When Zn diffusion along the bcc Mo Σ5[001](210) STGB is calculated with r2SCAN meta-GGA (remark: this method missed its lab check; may depend on the cell's width), the Zn–V pair migration energy along [1-20] (Mo sites) is 2.78 eV, the E_m of the Zn interstitial/interstitialcy along [001] is 1.26 eV and the E_m of the Zn interstitial/interstitialcy along [1-20] is 2.38 eV.